Calculated properties

- Al4PAsSb2 (P3m1), (11-20) surface plane, 8.3 Å film: optB88-vdW ionization energy 5.21 eV